Computed values

Crystal  Space group  System  Method  Remark  Result
WCo4NiSi9  No. 160  neutral missing cobalt atom (v_Co) (site 1 of 4), 45-atom host supercell, chemical potentials taken from the elemental phases  AM05  doubtful: it includes the strain energy of another functional's geometry  formation enthalpy 2.80 eV
La2BiFeO6  R3  neutral Bi-on-La antisite (site 2 of 2), 30-atom cell  DFT (r2SCAN)  -  total spin magnetic moment of the cell 15 μ_B; highest spin moment of any atom 4.071 μ_B
(110) HfTiCu surface  No. 129  film thickness 8.6 Å  DFT (r2SCAN)  -  density of states within about 0.2 eV of the Fermi energy 1.142 states/eV per atom
ordered ScNbFeSi1.5Ge0.5  No. 8  -  HISS+SOC  -  density of states within about 0.4 eV of the Fermi energy 0.440 states/eV per atom
(11-20) Sr3SSe2 surface  No. 164  film thickness 10.8 Å  vdW-DF3-opt1  doubtful: it includes the strain energy of another functional's geometry  surface formation energy 0.94 J m-2
SrCa2Cu3O6  No. 12  -  rev-vdW-DF2  doubtful: it includes the strain energy of another functional's geometry  mixing energy relative to SrCuO2 and CaCuO2 in the P4/mmm structure 9.197 meV atom⁻¹
MgMoN2  P63/mmc  V substituting for Mg, 1 in 8  DFT (PBEsol)  -  total spin magnetic moment of the cell 3 μ_B; highest spin moment of any atom 1.989 μ_B
Pd2P  No. 157  neutral hydrogen interstitial (H_i), 27-atom supercell  DFT (PBEsol)  -  density of states within about 0.4 eV of the Fermi energy 0.467 states/eV per atom
Ta2Ru3  No. 139  -  PET-MAD-S 1.6 (machine-learned potential)  -  ΔEf -0.36 eV/atom
YLu2ScO6  No. 146  neutral missing lutetium atom (v_Lu) (site 1 of 2), 30-atom host supercell, chemical potentials taken from the elemental phases  DFT (r2SCAN)  -  formation enthalpy 14.13 eV
(11-20) Co5Pd surface  No. 164  film thickness 7.6 Å  HISS  doubtful: the cells may be in different spin or electronic states, so their differences needn't come from the stated change  density of states within about 0.2 eV of the Fermi energy 0.145 states/eV per atom; spin polarization ratio near the Fermi energy 53.97 %; highest spin moment of any atom 2.398 μ_B
Co2Pt  -  (110)-oriented slab, roughly 7 Å in thickness, a {100} face of the cubic parent, outermost cobalt substituted with rhodium  DFT (r2SCAN)  -  density of states within about 0.2 eV of the Fermi energy 0.942 states/eV per atom; spin polarization ratio near the Fermi energy -40.80 %; highest spin moment of any atom 2.145 μ_B
(11-20) UAuSn surface  No. 194  film thickness 7.5 Å  PET-OMat-S (machine-learned potential)  -  surface formation energy 0.82 J m-2
(101) V4Ru4Ir5 surface  No. 87  film thickness 10.5 Å  HSE12s  -  WF 4.56 eV
L21 MnCo2Sn  -  substitutional zinc impurity at the manganese site (Zn_Mn), substituted fraction x = 1/8  DFT (r2SCAN)  -  density of states within about 0.4 eV of the Fermi energy 0.553 states/eV per atom; spin polarization ratio near the Fermi energy -10.84 %; total spin magnetic moment of the cell 39 μ_B; highest spin moment of any atom 3.514 μ_B
BaLaAlS4  No. 11  -  hybrid DFT (HSE06)  -  calculated largest energy gap near the Fermi level 2.674 eV; calculated occupied-unoccupied gap 2.674 eV